Computed values

elpasolite Rb2NaYF6 in Fm-3m
functional: r2SCAN meta-GGA
theoretical bandgap energy: 7.59 eV

ordered ZrSnTe1.5Se2.5, freestanding sheet
functional: DFT (PBE)
theoretical bandgap energy: 0.00 eV

ReTiMo2Te8 in Pmm2
functional: r2SCAN meta-GGA
theoretical bandgap energy: 0.00 eV

cubic STO, [111] axis strained uniaxially by -1.5%
functional: GW (G0W0 from PBE)
theoretical bandgap energy: 3.33 eV
experiment: unstrained SrTiO3 (cubic perovskite, Pm-3m): band gap = 3.2 eV